- MgNiCr4O8 (F-43m), +1.2% biaxial strain in the (111) plane: LDA largest spin moment on one atom 2.666 μB